First-principles data

According to optB88-vdW//rev-vdW-DF2, the CH3C(O)O + O → CH2C(O)O + OH reaction with all species adsorbed on Ru(10-15) (remark: not checked against measurements) has a reaction energy (each species adsorbed separately) of 0.62 eV.

According to rev-vdW-DF2, CHCHCHCCCHO(a) → CHCCCHO(a) + C2H2(a) on the molybdenum (110) surface (remark: not checked against measurements) has a reaction energy (each species adsorbed separately) of -0.95 eV.